{"compound": "AuB3P3", "space_group": "Pm, monoclinic", "method": "rSCAN", "remark": "doubtful: it includes the strain energy of another functional's geometry", "E_f [eV/atom]": 0.13}